amorphous HfO2 with 6.7 OH per nm², reaction O-H* + MoCl5 → O-MoCl4* + HCl at a full inhibitor layer of trimethoxy(propyl)silane (bound by Si(nPr)(OMe)3 + H* → SiC5H13O2* + CH4O; 2.5 per nm²), 1.19 nm² cell
functional: rev-vdW-DF2//r2SCAN+rVV10
remark: not checked against measurements; from a constrained structure, not a true saddle; one patch of a glass that a learned potential made; the true top may be higher
transition-state energy (relative to the separated reactants): 1.35 eV
activation barrier (from the adsorbed state): 1.94 eV
shift of the transition-state energy by the inhibitor (inhibited less uninhibited surface, each at its best site): 2.98 eV

bare TiN(100), reaction MoO2Cl2 → MoO2Cl2* (between the inhibitors) at a full inhibitor layer of butanoic acid (bound by nPrCOOH → C4H7O2* + ½ H2; 5.6 per nm²), less one molecule per cell,, 1.78 nm² cell
functional: optB88-vdW//r2SCAN+rVV10
remark: not checked against measurements
reaction energy (from the separated reactants to the adsorbed products): -1.96 eV

bare tungsten(110), reaction Mo(NtBu)2(NMe2)2 → Mo(NtBu)(NMe2)2* + NtBu* (Mo(NtBu)2(NMe2)2 = bis(tert-butylimido)bis(dimethylamido)molybdenum) at a full inhibitor layer of aniline (bound by aniline → C6H6N* + ½ H2; 2.7 per nm²), 1.48 nm² cell
functional: optB88-vdW//r2SCAN+rVV10
remark: not checked against measurements; from a constrained structure, not a true saddle
transition-state energy (relative to the separated reactants): 3.79 eV
activation barrier (from the adsorbed state): 5.07 eV
shift of the transition-state energy by the inhibitor (inhibited less uninhibited surface, each at its best site): 8.29 eV

OH-terminated amorphous SiO2 (4.1 OH nm⁻²), reaction Ru(tmm)(CO)3 → Ru(tmm)(CO)2* + CO (Ru(tmm)(CO)3 = tricarbonyl(trimethylenemethane)ruthenium) at a full inhibitor layer of octylphosphonic acid (bound by OctPO3H2 + OH* → PC8H18O3* + H2O; 4.1 per nm²), less one molecule per cell,, 1.45 nm² cell
functional: r2SCAN+rVV10
remark: not checked against measurements; a higher saddle may lie on the way; from a constrained structure, not a true saddle; one patch of a glass that a learned potential made; the reference layer relaxed to a lower form; the slab has a lower form
transition-state energy (relative to the separated reactants): 1.82 eV
activation barrier (from the adsorbed state): 2.39 eV
shift of the transition-state energy by the inhibitor (inhibited less uninhibited surface, each at its best site): 0.79 eV